Calculations on Y3AlSe2 (Immm) with r2SCAN+rVV10 yield a principal component of the electric field gradient at the aluminum site of 2.67 ×10²¹ V/m², a η_Q(Al) of 0.40, an absolute value of eQV_zz/h at the aluminum nucleus of 9.45 MHz, a highest Al NQR frequency of 2.75 MHz, a principal component of the electric field gradient at the selenium site of -0.56 ×10²¹ V/m² and a η_Q(Se) of 0.40. Calculations on Nb3Fe intermetallic (Pm-3n, No. 223) with DFT-r2SCAN yield a bare Drude plasma energy of 2.29 eV, an energy of the lowest plasmon mode of 10.16 eV, a plasmonic figure of merit −ε′/ε″ at 633 nm of 0.46, a solar-weighted absorptance of an optically thick sample of 30 %, a visible light transmittance of a 10 nm film of 15 % and an average interband dielectric loss factor ε″ over the 800–2500 nm band of 85. Calculations on C6H16Cl2N12O (Cmc2_1, No. 36) with r2SCAN+rVV10 yield a n(N 2p) per atom summed over filled states of 4.0, a DOS-weighted average of E − E_VBM over occupied N 2p states of -4.69 eV, a n(Cl 3p) per atom summed over filled states of 5.7 and a DOS-weighted average of E − E_VBM over occupied Cl 3p states of -0.61 eV. With DFT-r2SCAN, we obtain for LaAu2Al5 (Immm) an elastic modulus c44 of 47.0 GPa, an elastic modulus c55 of 51.2 GPa and an elastic modulus c66 of 59.3 GPa.